First-principles data

Task: estimate the r2SCAN-D4//ωB97X-D3(BJ) result for CCl₂CCl⁺ formation from gas-phase C₂Cl₄ (e⁻ + C₂Cl₄ → CCl₂CCl⁺ + Cl + 2e⁻) (parent molecule: tetrachloroethylene).
Answer: thermochemical threshold energy at 0 K 12.43 eV